DFT results

With transition-state theory on optB88-vdW//r2SCAN+rVV10 (no better than guessing on published processes), we obtain for the initial uptake of MoO2Br2 after the inhibitor bis(dimethylamino)dimethylsilane (100 Pa; a full layer wherever it stays) on bare TiN(100) versus amorphous SiO2 with 4.1 OH per nm² (precursor at 10 Pa) (remark: r2SCAN+rVV10 missed its lab check on sticking probabilities; first steps on ideal surfaces, not a film's selectivity; one patch of a glass that a learned potential made; the slab has a lower form; this approach missed its lab check on selectivity) an orders of magnitude in uptake-rate ratio, TiN(100) over SiO$_2$, at 250 °C of 4.8.